Computed values

r2SCAN predicts that a thin (010)-oriented layer of TiNi5 (about 10 Å thick, with Au for the outermost Ni) has a workfunction of 5.27 eV.